Computed values

According to HISS, the Sc_{Hf}-Cu_{i} complex in m-hafnium oxide (net spin 0 μB at charge +2 and 1 μB at charge +1) has a mass-weighted displacement ΔQ between the charge states (+2/+1) of 1.96 amu^½ Å and a largest displacement of an atom between the charge states (+2/+1) of 0.11 Å.